Computed values

Compound, Symmetry, System, Theory, Remark, Substitutional energy [eV]
stannite Cu2HgGeS4, I-42m, "Se substituting for Cu, 1 in 8", GGA-PBEsol, doubtful, 2.30